Calculations on marcasite-type osmium diantimonide(100) (8.9 Å film) with DFT-r2SCAN yield a mean nearest-neighbor separation of 2.583 angstrom, a geometric slab thickness excluding atomic radii of 8.255 angstrom and a closest atom–atom distance of 2.553 angstrom.
Calculations on GaAl₂(100) [No. 12] (21.0 Å film) with DFT-PBEsol yield a mean nearest-neighbor separation of 2.828 angstrom, a geometric slab thickness excluding atomic radii of 18.95 angstrom and a closest atom–atom distance of 2.826 angstrom.
Calculations on the (010) surface of HfTiGe2 [Amm2] (7.6 Å film) with DFT-PBEsol yield a mean nearest-neighbor separation of 2.668 angstrom, a geometric slab thickness excluding atomic radii of 5.984 angstrom and a closest atom–atom distance of 2.607 angstrom.
With PBE+D3(BJ), we obtain for a sheet of WTe2 [Pmn21] (2 layers) a mean nearest-neighbor separation of 2.748 angstrom, a separation of the outermost nuclei along the surface normal of 11.06 angstrom and an avg. interlayer spacing of 6.871 angstrom.
Calculations on the (11-20) surface of ThAg2 [P6/mmm] (12.0 Å film) with DFT-r2SCAN yield a mean nearest-neighbor separation of 2.950 angstrom, a geometric slab thickness excluding atomic radii of 9.786 angstrom and a closest atom–atom distance of 2.795 angstrom.
Calculations on HfNbC₂(110) [No. 123] (9.1 Å film) with DFT-PBE yield a mean nearest-neighbor separation of 2.204 angstrom, a geometric slab thickness excluding atomic radii of 6.884 angstrom and a closest atom–atom distance of 2.069 angstrom.
Calculations on InSn(010) [No. 12] (8.5 Å film) with DFT-PBE yield a mean nearest-neighbor separation of 3.045 angstrom, a geometric slab thickness excluding atomic radii of 5.678 angstrom and a closest atom–atom distance of 2.984 angstrom.
With DFT-PBE, we obtain for the (11-20) surface of Si2CGe [R3m] (7.1 Å film) a mean nearest-neighbor separation of 2.008 angstrom, a geometric slab thickness excluding atomic radii of 6.535 angstrom and a closest atom–atom distance of 1.822 angstrom.